DFT results

Q: What does DFT (r2SCAN) give for Mg2Pd5Sb (Pbam)?
A: The permittivity at 633 nm (ε1) is -7.6 and the permittivity at 633 nm (ε2) is 20.